Computed values

At the r2SCAN meta-GGA level, ordered La3In0.75Ga0.25 (No. 123) shows a NN La–Ga separation of 3.49 angstrom, a La–La nearest-neighbor distance of 3.49 angstrom and a NN La–In separation of 3.57 angstrom.
According to r2SCAN meta-GGA, Co5 Cr1 Mn6 (No. 65) has a NN Mn–Co separation of 2.45 angstrom and a NN Cr–Mn separation of 2.51 angstrom.
According to r²SCAN+rVV10, C20H6F10N2 (No. 2) has a NN C–H separation of 1.08 angstrom, a NN C–N separation of 1.28 angstrom, a NN C–F separation of 1.33 angstrom and a C–C nearest-neighbor distance of 1.38 angstrom.
According to r²SCAN+rVV10, As2 Ba5 O1 Pt1 (No. 36) has a NN Ba–O separation of 2.43 angstrom, a NN Ba–Pt separation of 3.07 angstrom and a NN Ba–As separation of 3.29 angstrom.
According to r2SCAN meta-GGA, H1 Pm1 Te1 (No. 187) has a NN Pm–H separation of 2.37 angstrom and a NN Pm–Te separation of 3.21 angstrom.
At the r2SCAN meta-GGA level, YMgCu (Pnma) shows a NN Mg–Cu separation of 2.83 angstrom and a NN Y–Cu separation of 2.88 angstrom.
According to r2SCAN meta-GGA, In2 Mg2 Sr1 Zn2 (No. 166) has a NN Zn–In separation of 2.67 angstrom, a NN Mg–Zn separation of 3.01 angstrom and a NN Sr–In separation of 3.53 angstrom.
According to r2SCAN meta-GGA, Ba2 Ir3 O12 Sn1 (No. 5) has a NN Ir–O separation of 1.88 angstrom, a NN Sn–O separation of 2.04 angstrom and a NN Ba–O separation of 2.69 angstrom.
At the r2SCAN meta-GGA level, N4 Sc3 Zr2 (No. 166) shows a NN Sc–N separation of 2.21 angstrom and a NN Zr–N separation of 2.29 angstrom.
At the r²SCAN+rVV10 level, C14H12FNO2 (No. 7) shows a NN H–O separation of 1.01 angstrom, a NN C–H separation of 1.08 angstrom, a NN C–N separation of 1.29 angstrom, a NN C–O separation of 1.34 angstrom, a NN C–F separation of 1.35 angstrom and a C–C nearest-neighbor distance of 1.37 angstrom.
According to r²SCAN+rVV10, Ca1 Cl5 Rb1 Tl2 (No. 71) has a NN Ca–Cl separation of 2.58 angstrom, a NN Tl–Cl separation of 3.08 angstrom and a NN Rb–Cl separation of 3.70 angstrom.
According to r²SCAN+rVV10, Rb2AgPuCl6 (I4/m) has a NN Ag–Cl separation of 2.67 angstrom, a NN Pu–Cl separation of 2.70 angstrom and a NN Rb–Cl separation of 3.34 angstrom.
At the r2SCAN meta-GGA level, RhIr2Al3 (P4/mmm) shows a NN Rh–Al separation of 2.57 angstrom and a NN Ir–Al separation of 2.59 angstrom.
At the r2SCAN meta-GGA level, O6 Pm2 U1 (No. 71) shows a NN U–O separation of 2.15 angstrom and a NN Pm–O separation of 2.39 angstrom.
At the r²SCAN+rVV10 level, CsAgPuSe3 (Cmcm) shows a NN Ag–Se separation of 2.59 angstrom, a NN Pu–Se separation of 2.86 angstrom and a NN Cs–Se separation of 3.59 angstrom.
According to r2SCAN meta-GGA, B2 Ga1 Ru5 Ta2 (No. 127) has a NN Ru–B separation of 2.16 angstrom, a NN Ru–Ga separation of 2.57 angstrom and a NN Ta–B separation of 2.59 angstrom.
At the r²SCAN+rVV10 level, Cl8 Li2 Na1 Sb1 (No. 2) shows a NN Li–Cl separation of 2.29 angstrom, a NN Sb–Cl separation of 2.38 angstrom and a NN Na–Cl separation of 2.60 angstrom.
At the r2SCAN meta-GGA level, Se4 Si1 Y5 (No. 87) shows a NN Y–Si separation of 2.78 angstrom and a NN Y–Se separation of 2.89 angstrom.
At the r2SCAN meta-GGA level, O6 Rb1 Sb1 W1 (No. 46) shows a NN W–O separation of 1.78 angstrom, a NN Sb–O separation of 1.96 angstrom and a NN Rb–O separation of 2.97 angstrom.
At the r2SCAN meta-GGA level, Cr5Si3 (I4/mcm) shows a Cr–Cr nearest-neighbor distance of 2.32 angstrom, a Si–Si nearest-neighbor distance of 2.32 angstrom and a NN Cr–Si separation of 2.43 angstrom.
At the r²SCAN+rVV10 level, O2 Rb9 (No. 11) shows a NN Rb–O separation of 2.68 angstrom.
According to r2SCAN meta-GGA, Ta4NbW (P4/mmm) has a NN Ta–W separation of 2.79 angstrom and a NN Ta–Nb separation of 2.84 angstrom.
According to r²SCAN+U+rVV10, CsSrMn2Cl8 (P-3) has a NN Mn–Cl separation of 2.25 angstrom, a NN Sr–Cl separation of 2.87 angstrom and a NN Cs–Cl separation of 3.71 angstrom.
At the r²SCAN+U level, O13 P2 V4 (No. 1) shows a NN P–O separation of 1.51 angstrom and a NN V–O separation of 1.63 angstrom.
At the r²SCAN+rVV10 level, As1 S3 Te4 Y8 (No. 166) shows a NN Y–S separation of 2.76 angstrom, a NN Y–As separation of 2.80 angstrom and a NN Y–Te separation of 3.10 angstrom.
At the r2SCAN meta-GGA level, Rh5 Zn1 (No. 65) shows a Rh–Rh nearest-neighbor distance of 2.65 angstrom and a NN Rh–Zn separation of 2.68 angstrom.
According to r²SCAN+U, FeCmO3 (No. 62) has a NN Fe–O separation of 2.01 angstrom and a Cm–O nearest-neighbor distance of 2.32 angstrom.
According to r²SCAN+rVV10, Br6 Cs1 Li2 Pu1 (No. 146) has a NN Li–Br separation of 2.70 angstrom, a NN Pu–Br separation of 2.88 angstrom and a NN Cs–Br separation of 3.42 angstrom.
At the r²SCAN+rVV10 level, KAgTeI6 (P312) shows a NN Te–I separation of 2.96 angstrom, a NN Ag–I separation of 3.01 angstrom and a NN K–I separation of 3.44 angstrom.
According to r²SCAN+U, MnTi(PO4)2 (P21/m) has a NN P–O separation of 1.49 angstrom, a NN Ti–O separation of 1.90 angstrom and a NN Mn–O separation of 2.04 angstrom.
At the r²SCAN+rVV10 level, Au2 F1 O1 Rb6 (No. 166) shows a NN Rb–O separation of 2.65 angstrom, a NN Rb–F separation of 2.73 angstrom and a NN Rb–Au separation of 3.80 angstrom.
According to r2SCAN meta-GGA, Al1 Mn8 Zr3 (No. 8) has a Mn–Mn nearest-neighbor distance of 2.45 angstrom, a NN Mn–Al separation of 2.85 angstrom and a NN Zr–Mn separation of 2.89 angstrom.